{"compound": "hydroxylated α-cristobalite SiO2(101) (single silanols, 4.9 OH/nm²)", "system": "band of the bend of OH bonded to Si (mixed with the Si-O stretch of OH bonded to Si; motion of the slab's own bonds; the 2nd highest in wavenumber of 3 such; one mode per cell) at the reacting site before the step Hf-O-H* + HfCl4 → Hf-O-HfCl3* + HCl (earlier: HfCl4 binds at O-H and loses Cl as HCl, then H2O replaces the grafted group's Cl with OH, releasing HCl (three times)), 1.6 nm² per periodic cell", "method": "PBEsol", "remark": "such values missed their lab check in r2SCAN+rVV10", "harmonic wavenumber [cm-1]": 991}
{"compound": "amorphous InGaZnO_x (In/Ga/Zn molar ratio 5/1/3)", "system": "O atom (bonded to 2 In and 2 Zn; 2.66 Å from the defect) at interstitial H (charge -1; as H on metal; nearest metals Zn at 1.7 Å, Zn at 1.9 Å, In at 2.3 Å, Ga at 2.4 Å and Zn at 3.1 Å)", "method": "r²SCAN", "remark": "such values missed their lab check; a learned potential made the glass; usually not the lowest form at this charge", "quadrupole coupling C_Q of ¹⁷O [MHz]": 2.66, "field-gradient asymmetry η": 0.67}